Computed values

Cu4SiGeTe6 (Cm, #8) was studied in PET-MAD-S 1.6 (machine-learned potential), where its bulk modulus equals 55 GPa.